| Formula | Space group | Method | Result |
|---|---|---|---|
| ZrFeCo2 | R-3m | DFT-r2SCAN | mean Bader charge (Zr) 1.48 e; mean Bader charge (Fe) -0.20 e; mean Bader charge (Co) -0.64 e |
| NaLiCeBr₆ | P3̄1c | r2SCAN+rVV10 shifted to the HSE06 gap | refractive index at 589 nm (across c) 2.11; refractive index at 589 nm (along c) 2.07 |
| Sc₄Ag₃Au | P4/mmm | DFT-r2SCAN | states at the Fermi level 0.66 per eV per atom |
| Sc₂FeZn₆ | C2/m | DFT-r2SCAN | mean Bader charge (Sc) 1.54 e; mean Bader charge (Fe) -0.31 e; mean Bader charge (Zn) -0.46 e |